compound; system; method; remark; energy barrier measured from the isolated adsorbed reactants [eV]
conversion of adsorbed Rh(CH2CHCH2)2 and adsorbed oxygen into adsorbed Rh(CH2CHCH2)(CH2CHCH) and adsorbed OH on Rh(100); -; rev-vdW-DF2; this method missed its lab check; 0.91
reaction Ru(dmbd)(CO)3* + O* → Ru(CH3C(CH2)C(CH2)CH2)(CO)3* + OH* on Ru(10-15) precovered with 5.9 O per nm²; 1.69 nm² cell, dmbd: 2,3-dimethylbutadiene; rev-vdW-DF2; "this method missed its lab check on clean surfaces' barriers; the search may have missed a lower arrangement of the layer"; 1.53